DFT results

With r²SCAN, we obtain for monoclinic Ba6IrGa in Pm, No. 6 a Bader volume averaged over Ba sites of 53.8 Å3, a Bader volume averaged over Ir sites of 37.9 Å3 and a Bader volume averaged over Ga sites of 34.6 Å3.

With HSE06, we obtain for Cs2SnAs2 in Ibam a computed lowest direct bandgap of 2.00 eV, a computed band gap with SOC of 1.68 eV and a computed smallest direct gap including spin–orbit coupling (SOC) of 1.99 eV.

Calculations on tetragonal ThTiAsO in P4/nmm, No. 129 with r²SCAN yield an EFG tensor eigenvalue Vzz for Th of -4.10 ×10²¹ V/m², an EFG asymmetry parameter η at the Th site of 0.19, a Th NQCC (absolute value) of 308 MHz, a frequency of the uppermost Th NQR line of 91.9 MHz, an EFG tensor eigenvalue Vzz for Ti of 1.05 ×10²¹ V/m² and an EFG asymmetry parameter η at the Ti site of 0.09.

With r²SCAN, we obtain for hexagonal Mg2Ni12P7 in P-6, No. 174 a DOS at the Fermi level of 0.64 per eV per atom.